First-principles data

Formula & Case & Functional & Remark & Result \\
\hline
a free-standing (112) film of 8 cation layers cut from tetragonal (P42/nmc) Hf0.5Zr0.5O2 & indexed on a 3.6 × 3.6 × 5.2 Å cell, Hf and Zr in alternate planes, bare & r2SCAN+rVV10 & not checked against measurements; the film left that phase as it relaxed, and what it became depends on the search & average Bader charge per cation in cation layer 1 from each surface, both sides averaged 2.59 e; average Bader charge per cation in cation layer 2 from each surface, both sides averaged 2.66 e; average Bader charge per cation in cation layer 3 from each surface, both sides averaged 2.67 e; average Bader charge per cation in cation layer 4 from each surface, both sides averaged 2.67 e \\
vacuum-separated ZrO₂ (111) slab containing 5 cation planes and constructed from the non-centrosymmetric orthorhombic structure (space group Pca2_1) & polar axis c, with 4 × (O added as a peroxide) on each face per 46 Å² cell & r2SCAN+rVV10 & not checked against measurements & average cation Bader charge in cation layer 1 (counted from the positive polar surface) 2.64 e; average cation Bader charge in cation layer 2 (counted from the positive polar surface) 2.68 e; average cation Bader charge in cation layer 3 (counted from the positive polar surface) 2.69 e; average cation Bader charge in cation layer 4 (counted from the positive polar surface) 2.68 e; average cation Bader charge in cation layer 5 (counted from the positive polar surface) 2.64 e \\
a free-standing (100) film of 3 cation layers cut from tetragonal (P42/nmc) HfO2 & indexed on a 3.6 × 3.6 × 5.2 Å cell, bare & r2SCAN+rVV10 & not checked against measurements; the film left that phase as it relaxed, and what it became depends on the search & average Bader charge per cation in cation layer 1 from each surface, both sides averaged 2.58 e; average Bader charge per cation in cation layer 2 from each surface, both sides averaged 2.63 e \\
free-standing TiO₂(100) thin film (rutile, P42/mnm, 6 cation layers) & 2×2 cell, with 8 H2O taken up on each face per 54 Å² cell & r2SCAN+rVV10 & not checked against measurements & average Bader charge per cation in cation layer 1 from each surface, both sides averaged 2.34 e; average Bader charge per cation in cation layer 2 from each surface, both sides averaged 2.36 e; average Bader charge per cation in cation layer 3 from each surface, both sides averaged 2.36 e \\
isolated slab of 8 cation layers cleaved from bulk Fm-3m fluorite CeO₂ parallel to (110) & with 2 × (O replaced by NH) on each face per 42 Å² cell & r2SCAN+rVV10 & not checked against measurements & average Bader charge per cation in cation layer 1 from each surface, both sides averaged 2.27 e; average Bader charge per cation in cation layer 2 from each surface, both sides averaged 2.35 e; average Bader charge per cation in cation layer 3 from each surface, both sides averaged 2.38 e; average Bader charge per cation in cation layer 4 from each surface, both sides averaged 2.38 e \\
free-standing β-Ga₂O₃ (001) slab (C2/m phase) with 6 cation layers & indexed on a 12.2 × 3.0 × 5.8 Å cell, 2×1 cell, with 1 × (O replaced by 2 Cl) on each face per 37 Å² cell & r2SCAN+rVV10 & not checked against measurements & average Bader charge per cation in cation layer 1 from each surface, both sides averaged 1.88 e; average Bader charge per cation in cation layer 2 from each surface, both sides averaged 1.95 e; average Bader charge per cation in cation layer 3 from each surface, both sides averaged 1.95 e \\
(100)-cut slab of B1-MgO (Fm-3m) with 8 cationic layers and vacuum on both sides & 2×2 cell, with 4 H2O taken up on each face per 35 Å² cell & r2SCAN+rVV10 & not checked against measurements & average Bader charge per cation in cation layer 1 from each surface, both sides averaged 1.68 e; average Bader charge per cation in cation layer 2 from each surface, both sides averaged 1.67 e; average Bader charge per cation in cation layer 3 from each surface, both sides averaged 1.67 e; average Bader charge per cation in cation layer 4 from each surface, both sides averaged 1.67 e \\
free-standing (100) film of 6 cation layers cut from body-centred tetragonal (P42/mnm) ZnO & indexed on a 5.5 × 5.5 × 3.3 Å cell, bare & r2SCAN+rVV10 & not checked against measurements & average Bader charge per cation in cation layer 1 from each surface, both sides averaged 1.25 e; average Bader charge per cation in cation layer 2 from each surface, both sides averaged 1.27 e; average Bader charge per cation in cation layer 3 from each surface, both sides averaged 1.27 e \\
a free-standing (0001) film of 6 cation layers cut from wurtzite (P63mc) AlN & 2×2 cell, with 4 × (F⁻ added on the positive face and H⁺ added on the negative face) per 33 Å² cell & r2SCAN+rVV10 & not checked against measurements & average cation Bader charge in cation layer 1 (counted from the positive polar surface) 2.47 e; average cation Bader charge in cation layer 2 (counted from the positive polar surface) 2.41 e; average cation Bader charge in cation layer 3 (counted from the positive polar surface) 2.41 e; average cation Bader charge in cation layer 4 (counted from the positive polar surface) 2.41 e; average cation Bader charge in cation layer 5 (counted from the positive polar surface) 2.41 e; average cation Bader charge in cation layer 6 (counted from the positive polar surface) 2.41 e \\
free-standing GeO₂(100) thin film (rutile, P42/mnm, 6 cation layers) & bare & r2SCAN+rVV10 & not checked against measurements & average Bader charge per cation in cation layer 1 from each surface, both sides averaged 2.45 e; average Bader charge per cation in cation layer 2 from each surface, both sides averaged 2.58 e; average Bader charge per cation in cation layer 3 from each surface, both sides averaged 2.59 e \\
free-standing (01-11) film of 6 cation layers cut from hexagonal (P-3m1) La2O3 & indexed on a 3.9 × 3.9 × 6.1 Å cell, 2×1 cell, with 1 H2O taken up on each face per 55 Å² cell & r2SCAN+rVV10 & not checked against measurements & average Bader charge per cation in cation layer 1 from each surface, both sides averaged 2.09 e; average Bader charge per cation in cation layer 2 from each surface, both sides averaged 2.08 e; average Bader charge per cation in cation layer 3 from each surface, both sides averaged 2.08 e \\